{"compound": "PbFe2HfO6", "space_group": "Amm2", "system": "H substituting for O (next to 1 Fe and 1 Hf), 16.7% H", "method": "PBEsol", "remark": "not the ground state", "M_tot per cell [μB]": 9, "largest single-site spin moment (m_max) [μB]": 3.560}